DFT results

sinoite (Si2N2O), Al substitutional on Si (AlSi), charge -1, atom: Si with 1 O at 1.58 Å and 3 N at 1.73 to 1.74 Å, 3.1 Å from the defect | HSE06 ΔSCF on r2SCAN geometries (remark: such values missed their lab check; the frozen core may make Si's shifts 10 to 20% too large) | core-level Si 2p binding-energy shift (relative to the perfect crystal): -1.00 eV